crystal & case & functional & remark & result \\
\hline
gaseous Nb(iPr)Cl4⁻ & doublet, anion of: tetrachloro(isopropyl)niobium & ωB97X-D3(BJ) & - & distance from the niobium centre to a ligand carbon atom 2.143 angstrom; smallest niobium–chlorine internuclear separation (central atom to ligand) 2.339 angstrom; largest Nb–Cl separation between centre and ligand 2.423 angstrom; smallest ∠(C–Nb–Cl) 89 °; widest C–Nb–Cl angle 120 °; smallest angle between two Nb–Cl bonds at the same Nb atom 90 ° \\
reaction SiH2Cl2* → SiHCl2* + H* on Si-terminated PtSi(011) (axes b < a < c) precovered with 3.8 CH3 per nm² & 1.58 nm² cell & optB88-vdW//rev-vdW-DF2 & not checked against measurements & reaction energy with each species adsorbed separately -1.23 eV \\
near-interface Ga dangling bond backed by three As, HfO$_2$ on GaAs(110) & 1.0 Å into the GaAs from interface 1, the upper (110) face of GaAs against HfO2, total charge +1, reaction: Ga-H + H in a bond of the channel → bare Ga + H2 & r2SCAN & one path at one site in one model; the bonds that change differ from those named; only H's modes are counted; not checked against measurements & zero-point energy correction to the forward activation energy, with hydrogen -0.097 eV; zero-point energy contribution to the forward reaction barrier for deuterium -0.068 eV; zero-point shift of the backward barrier, protium -0.087 eV; zero-point contribution to the barrier of the back reaction with deuterium -0.062 eV; reaction-energy shift from zero-point motion for ¹H -0.010 eV; ZPE correction to ΔE$_{rxn}$ with D in place of H -0.007 eV \\
antipolar orthorhombic (Pbca) ZrO$_2$ doped with 6.25 cat.% La, charge-compensated by oxygen vacancies on 1.56% of the O sites & clamped to the polar phase's (001) plane at -2% biaxial strain, in its own lowest orientation, one quasi-random Zr30La2O63 cell & HSE06 on r2SCAN+rVV10 geometries & not checked against measurements & E$_{HOMO}$ − E$_{HOMO}$(polar Pca2_1 film), anion-aligned -0.09 eV; lowest unoccupied level relative to that of the polar Pca21 film, aligned at the anions -0.05 eV \\
Ru substituting for Si at the Σ5 (310)[001] symmetric tilt grain boundary in fluorite CoSi2 & 1.12 solute atoms per nm² & PBEsol + Landauer transport & the same calculation in r2SCAN missed its lab check on pure metals' clean boundaries; a lower structure may exist; may not be converged & excess specific resistance relative to the clean boundary 0.39 fΩ m²; specific resistance (resistance × area) 2.62 fΩ m²; average reflection probability R 67.9 %; area-normalised Landauer conductance, G/A 0.2593 ×10¹⁵ S/m² \\
α-cristobalite SiO$_2$(101) surface with 4.9 single silanol groups per nm² & band of the antisymmetric C-H stretch of CH3 bonded to Si (6 modes per cell) at the reacting site before the step O-SiMe3* + MgCp2 → O-Mg(C5H5)* + Si(C5H5)Me3 (earlier: SiMe3(NMe2) binds at O-H and loses NMe2 as HNMe2), 1.6 nm² cell & PBEsol & - & mean length of the bonds involved in the stretch 1.104 angstrom \\
gaseous Mo(iPr)F5 & name: pentafluoro(isopropyl)molybdenum & G0W0@ωB97X-D3(BJ)//ωB97X-D3(BJ) & not checked against measurements & vertical ionization energy from occupied level 7 (counted from the HOMO, degenerate levels as one) 15.0 eV; vertical ionization energy from occupied level 8 (counted from the HOMO, degenerate levels as one) 15.0 eV; vertical ionization energy from occupied level 9 (counted from the HOMO, degenerate levels as one) 15.4 eV; vertical ionization energy from occupied level 10 (counted from the HOMO, degenerate levels as one) 15.7 eV; vertical ionization energy from occupied level 11 (counted from the HOMO, degenerate levels as one) 15.8 eV; vertical ionization energy from occupied level 12 (counted from the HOMO, degenerate levels as one) 16.2 eV \\
a single Ir adatom at a B step (with a triangular microfacet), with Sn in every second site of its edge, of Ir(111) & - & RPBE & the same calculation in r2SCAN+rVV10 missed its lab check on barriers; the adatom is metastable, as it's lower once it enters or rearranges the surface; the added element's arrangement is assumed & step-edge exchange barrier for downward transport, referenced to the adatom at the upper edge 0.392 eV; ΔE$_{ES}$ for the exchange mechanism, E$_{TS}$(descent) − E$_{TS}$(terrace) 0.016 eV \\
a-InGaZnO (In:Ga:Zn = 1:4:1) & Ga atom (bonded to 4 O at 1.82 to 1.89 Å) (the lower in coupling of 2 such), defect-free, quenched sample 3 & LAK on r2SCAN geometries & such values missed their lab check; a learned potential made the glass & gallium-71 quadrupolar coupling C_Q -17.6 MHz \\
a-InGaZnO (In:Ga:Zn = 1:3:6) & O atom (bonded to 1 In, 1 Ga and 1 Zn; 1.97 Å from the defect) at interstitial H (charge +1; as a hydroxyl; nearest metals Zn at 2.4 Å, Zn at 2.4 Å, Zn at 2.6 Å, Ga at 2.8 Å and Zn at 2.8 Å) & HSE06 on r2SCAN geometries & such values missed their lab check; a learned potential made the glass; includes a lasting rearrangement of the glass & ¹⁷O quadrupolar coupling constant C_Q 3.62 MHz \\
amorphous phase of As$_2$Se$_3$ & reaction Se-Se + H2 → Se-H + H-Se of one molecule with one Se-Se bond, at one 2.36 Å bond picked as typical, with the attacked Se bonded to 1 Se and 1 As, and the leaving Se to 1 Se and 1 As at an angle of 108° to the bond & PBE0-D3(BJ) on r2SCAN+rVV10 geometries & a learned potential made the glass & calculated band gap E$_g$ at Γ of the pristine host (no molecule present) 2.72 eV; calculated zone-center band gap of the supercell with the intact molecule next to the reaction site 2.69 eV; calculated Γ-point band gap of the cell at the transition state 2.42 eV; calculated supercell band gap at Γ in the product state 2.64 eV \\
wz-GaN:Mg,Ti with 16.7% Mg and 16.7% Ti as percentages of all cation sites & (0001) film at +2% biaxial strain, one quasi-random Ga32Mg8Ti8N48 cell & LDA & not checked against measurements & κ$_⊥$ (static, perpendicular to c, fixed strain) 11.71; static dielectric constant parallel to c at constant strain, ε$_∥$^S 13.86 \\